Relaxed structures from a DFT study of W on Hf's site near the interface of amorphous HfO2 on monolayer WS2

They can include metastable forms and reference structures, such as a clean host or a free molecule. Learned potentials proposed many of the starting structures, and made any amorphous part.

A periodic cell (H16Hf91O192S64W33, net moment 2 μB), relaxed in HSE06+D3(BJ):
396
Lattice="12.6809 10.9819 0 -12.6808 10.9819 0 0 0 19.6542" pbc="T T T"
S 1.308 1.38 1.538
S -3.44 4.113 1.529
S -0.268 4.115 1.531
S -5.045 6.871 1.513
S -1.858 6.858 1.503
S 1.315 6.866 1.522
S 7.635 6.871 1.514
S -9.78 9.63 1.528
S -6.63 9.626 1.544
S -3.449 9.636 1.532
S -0.262 9.627 1.502
S 2.901 9.629 1.529
S 6.051 9.625 1.546
S 9.231 9.636 1.535
S -8.217 12.366 1.54
S -5.046 12.363 1.522
S -1.856 12.369 1.546
S 1.309 12.361 1.537
S 4.464 12.365 1.539
S 7.635 12.363 1.522
S 10.825 12.369 1.547
S -6.632 15.104 1.528
S -3.441 15.095 1.529
S -0.269 15.097 1.53
S 6.049 15.103 1.527
S -1.858 17.841 1.503
S 1.314 17.849 1.52
S 4.458 17.866 1.549
S -0.263 20.609 1.502
S 2.885 4.12 1.555
S 4.458 6.884 1.552
S 2.885 15.101 1.552
W -1.846 8.695 3.044
W -1.846 19.677 3.045
W -0.273 0.455 3.083
W -1.857 3.219 3.091
W 1.304 3.204 3.102
W -6.623 5.957 3.074
W -3.455 5.957 3.057
W -0.273 5.954 3.068
W 2.888 5.955 3.093
W 6.058 5.958 3.076
W -8.208 8.708 3.092
W -5.044 8.697 3.067
W 1.311 8.699 3.064
W 4.473 8.708 3.094
W 7.636 8.697 3.069
W -9.796 11.45 3.095
W -0.273 11.437 3.082
W 2.885 11.45 3.095
W -6.627 11.452 3.087
W -3.46 11.457 3.076
W 6.054 11.451 3.088
W 9.221 11.457 3.077
W -8.206 14.192 3.094
W -5.04 14.195 3.069
W -1.858 14.201 3.091
W 1.304 14.186 3.1
W 4.475 14.192 3.092
W 7.641 14.195 3.069
W -3.455 16.939 3.058
W -0.273 16.936 3.067
W 2.889 16.937 3.09
W 1.311 19.681 3.063
S 1.291 1.366 4.641
S -3.457 4.138 4.624
S -0.277 4.143 4.638
S -5.033 6.872 4.616
S -1.873 6.871 4.595
S 1.305 6.875 4.628
S 4.482 6.871 4.638
S 7.649 6.872 4.617
S -9.8 9.611 4.636
S -6.614 9.616 4.641
S -3.44 9.592 4.58
S -0.271 9.593 4.601
S 2.881 9.611 4.637
S 6.067 9.617 4.643
S 9.241 9.592 4.581
S 1.29 12.348 4.639
S -8.208 12.362 4.646
S -5.043 12.372 4.63
S -1.877 12.357 4.63
S 4.473 12.363 4.646
S 7.637 12.372 4.631
S 10.804 12.356 4.63
S -6.613 15.115 4.628
S -3.457 15.12 4.624
S -0.277 15.125 4.637
S 2.897 15.109 4.648
S 6.067 15.115 4.627
S -1.873 17.852 4.595
S 1.305 17.857 4.627
S 4.482 17.853 4.635
S -0.27 20.575 4.602
S 2.897 4.127 4.651
H -3.65 10.114 6.697
H 9.015 10.112 6.698
H -1.406 7.431 6.966
H -1.419 18.408 6.977
H -3.677 3.399 7.163
O -10.208 13.021 7.245
O 2.477 12.997 7.234
H -3.679 14.398 7.164
O -0.802 10.668 7.283
O 11.88 10.656 7.281
O -0.636 2.573 7.355
O -0.54 7.519 7.372
O -3.543 10.789 7.371
O 9.135 10.784 7.372
O -0.626 13.552 7.364
O -0.549 18.493 7.376
H -6.39 16.413 7.452
H 6.302 16.406 7.467
O 1.583 4.772 7.639
O -5.967 6.294 7.579
O 6.731 6.287 7.56
Hf -1.972 12.186 7.569
Hf 10.712 12.176 7.568
O 1.597 15.745 7.636
O 3.617 6.625 7.652
O 3.627 17.611 7.656
O -8.389 9.804 7.843
O 4.293 9.799 7.846
O -7.369 14.877 7.824
O 5.321 14.86 7.816
O -3.746 13.806 7.926
O 8.942 13.791 7.928
O -10.79 9.78 7.978
O 1.892 9.781 7.975
Hf 3.58 4.743 8.312
Hf -9.606 11.506 8.337
Hf 3.081 11.503 8.343
O -7.526 12.085 8.278
O 5.145 12.067 8.314
Hf 3.596 15.725 8.302
Hf 1.029 2.864 8.356
O -1.687 5.016 8.362
Hf -0.043 9.294 8.417
Hf 1.047 13.84 8.352
O -1.678 15.982 8.363
Hf -0.045 20.268 8.425
O -5.134 8.989 8.505
O 7.544 8.976 8.511
Hf 0.092 5.83 8.594
Hf 3.241 8.231 8.644
Hf 0.097 16.803 8.586
Hf -9.443 8.232 8.651
Hf -6.113 13.584 8.685
Hf 6.57 13.565 8.691
Hf -6.72 10.226 8.866
Hf 5.953 10.195 8.905
O 1.283 7.529 9.095
O 1.28 18.503 9.078
O 1.045 1.126 9.321
Hf 7.193 7.036 9.274
Hf -5.492 7.061 9.28
O 7.474 11.645 9.282
O -5.199 11.667 9.271
O 1.09 12.112 9.334
O -1.994 8.839 9.42
Hf -3.592 10.059 9.426
Hf 9.085 10.053 9.426
O -3.58 17.41 9.45
O -1.987 19.823 9.424
O -3.597 6.428 9.461
O -2.228 11.704 9.463
O 10.45 11.699 9.461
O 2.954 3.224 9.611
Hf -3.08 4.404 9.628
O -7.397 8.09 9.591
O 5.289 8.06 9.568
O 2.972 14.193 9.598
O -5.21 15.38 9.59
Hf -3.079 15.389 9.629
O 7.474 15.351 9.586
O 0.546 4.263 9.906
O 0.567 15.237 9.911
O 3.695 5.562 10.2
O 3.697 16.532 10.187
O -9.522 11.162 10.341
O 0.416 9.727 10.367
O 3.144 11.108 10.371
O 0.438 20.689 10.377
O -0.49 6.555 10.477
O -0.491 17.525 10.465
O -1.587 3.195 10.607
O -6.739 13.528 10.55
O 5.941 13.513 10.554
O -1.581 14.176 10.607
O 3.068 8.337 10.77
O 5.824 10.522 10.848
O -6.9 10.57 10.8
O 3.049 19.271 10.774
O -4.24 8.542 10.875
O 8.451 8.534 10.872
Hf -2.474 7.349 10.959
O -4.137 13.632 11.046
Hf -2.47 18.333 10.956
O -6.203 6.216 11.093
O 6.48 6.229 11.111
O 8.543 13.622 11.055
Hf 0.863 7.973 11.198
Hf -11.515 11.509 11.212
Hf 1.155 11.511 11.231
Hf 0.874 18.923 11.197
Hf 4.609 6.996 11.312
O -3.815 10.929 11.335
O 8.872 10.921 11.335
Hf -2.389 12.555 11.348
Hf 10.296 12.55 11.344
Hf 4.608 17.961 11.316
O -2.427 5.344 11.395
O -2.427 16.325 11.397
Hf 2.958 3.991 11.488
Hf 7.095 12.039 11.463
Hf -5.589 12.051 11.452
Hf 2.942 14.979 11.469
Hf -5.838 15.147 11.586
Hf 6.84 15.134 11.577
Hf -0.488 4.675 11.656
Hf -0.489 15.656 11.652
W 4.028 10.157 11.81
Hf -8.647 10.197 11.881
O 1.514 5.397 11.994
O 1.508 16.407 11.983
O 1.8 2.301 12.121
O -1.048 8.272 12.144
O 1.804 13.285 12.12
O -1.043 19.237 12.144
O -0.642 0.77 12.218
O -0.648 11.754 12.225
O 4.894 4.247 12.321
O 4.879 15.225 12.304
O -7.467 8.599 12.51
O 5.19 8.64 12.495
O -10.607 10.245 12.51
O 2.077 10.237 12.487
Hf -4.411 9.301 12.788
Hf 8.272 9.303 12.779
O -3.396 7.402 13.012
O 1.524 7.876 13.04
O 4.596 11.521 12.959
O -3.4 18.385 13.015
O -4.492 4.679 13.058
O -8.125 11.621 13.064
O -5.814 13.417 13.068
O 6.843 13.421 13.066
O -4.493 15.672 13.066
O 1.524 18.866 13.05
O 3.771 6.554 13.162
O -5.545 10.875 13.201
O 7.175 10.892 13.229
O 3.768 17.521 13.161
O -2.871 12.686 13.326
O 9.81 12.681 13.323
O -0.372 3.585 13.387
O -0.365 14.572 13.387
O -2.72 9.833 13.549
O 9.967 9.83 13.542
O 2.799 4.027 13.711
O -0.486 6.156 13.669
O 2.784 15.018 13.699
O -0.48 17.141 13.683
Hf 1.796 6.074 14.006
Hf 1.79 17.057 14.006
Hf -1.61 7.953 14.078
Hf -1.62 18.935 14.075
Hf 1.333 2.603 14.163
O -6.648 5.961 14.216
O 6.027 5.982 14.229
Hf -1.494 11.347 14.162
Hf 11.188 11.349 14.157
Hf 1.332 13.587 14.164
Hf -4.135 14.014 14.31
Hf 8.538 14.002 14.3
Hf -4.613 6.292 14.418
Hf -7.65 7.748 14.355
Hf 5.023 7.776 14.351
O -5.488 8.319 14.411
O 7.184 8.326 14.401
Hf 1.639 9.455 14.38
Hf 5.892 11.875 14.444
Hf -4.618 17.283 14.424
Hf 1.615 20.434 14.404
Hf 4.652 4.49 14.474
O -0.404 9.599 14.546
Hf -6.771 11.888 14.467
Hf 4.644 15.462 14.454
O -0.418 20.577 14.555
O -10.966 11.526 14.692
O 1.73 11.528 14.682
O -9.112 9.1 14.86
O 3.555 9.079 14.918
O 4.77 13.475 15.122
Hf -1.107 4.786 15.188
O -2.671 6.186 15.155
O -7.876 13.5 15.164
Hf -1.103 15.776 15.2
O -2.668 17.175 15.16
O 0.949 4.56 15.337
O 0.951 15.544 15.345
O -0.23 1.767 15.366
O 1.355 7.541 15.384
O -0.227 12.74 15.365
O 1.361 18.52 15.395
O -2.491 3.281 15.474
O -4.853 4.54 15.532
O 3.439 5.834 15.499
O 7.508 12.772 15.544
O -2.481 14.267 15.477
O -4.855 15.533 15.539
O 3.449 16.82 15.491
O -5.145 12.786 15.562
O -6.962 10.309 15.686
O 5.712 10.305 15.668
O -2.486 11.527 15.835
O 10.194 11.529 15.83
O -2.712 8.715 15.9
O 9.971 8.717 15.902
O 2.275 2.595 16.129
O 2.271 13.577 16.126
O -0.685 6.534 16.447
O -7.429 7.812 16.384
O 5.252 7.812 16.387
O -4.822 6.947 16.5
O 7.862 6.96 16.504
O -0.679 17.506 16.468
Hf -5.607 8.91 16.605
Hf 7.067 8.914 16.595
O -7.384 15.507 16.624
O 5.296 15.479 16.603
O -11.02 9.674 16.663
O 1.652 9.672 16.674
Hf -11.386 11.708 16.735
Hf 1.294 11.701 16.731
Hf -8.779 9.51 16.868
Hf 3.893 9.505 16.894
Hf -1.448 2.093 17.052
Hf -2.492 7.118 17.133
Hf -1.445 13.07 17.056
Hf -8.437 13.443 17.121
Hf 4.243 13.441 17.103
Hf -2.485 18.108 17.139
O -0.841 4.081 17.171
O -4.592 10.526 17.188
O 8.087 10.522 17.185
O -0.837 15.056 17.18
Hf 1.236 3.986 17.307
Hf -5.469 5.074 17.345
Hf 0.84 7.727 17.258
O -9.329 11.519 17.321
O 3.346 11.521 17.323
Hf 1.237 14.963 17.313
Hf 0.847 18.706 17.268
Hf -2.409 10.185 17.373
Hf 10.275 10.19 17.372
O -0.604 11.114 17.433
O 12.08 11.119 17.431
Hf -5.468 16.07 17.354
Hf 3.811 5.987 17.469
Hf -4.923 12.547 17.529
Hf 7.753 12.539 17.511
Hf 3.81 16.965 17.463
O 3.069 7.91 17.841
O 3.074 18.892 17.821
O 1.643 5.921 17.866
O -6.868 12.559 17.944
O 5.81 12.556 17.928
O 1.654 16.899 17.874
O 0.562 2.219 18.029
O -1.051 8.457 17.956
O 0.566 13.191 18.029
O -1.036 19.447 17.954
O 3.259 3.999 18.067
O 3.264 14.974 18.061
O -3.507 5.662 18.247
O -7.026 9.46 18.162
O 5.663 9.463 18.161
O -2.929 12.268 18.211
O 9.749 12.264 18.204
O -4.853 14.431 18.16
O 7.829 14.42 18.152
O -3.683 8.521 18.285
O 9.021 8.529 18.297
O -3.502 16.652 18.251
O -7.008 6.073 18.535
O 5.676 6.09 18.547
H -6.844 10.337 18.521
H 5.848 10.339 18.522
H -3.136 4.874 18.65
H -3.133 15.863 18.652
H -6.846 6.845 19.08
H 5.838 6.87 19.082
H -3.783 8.388 19.228
H 8.926 8.402 19.241
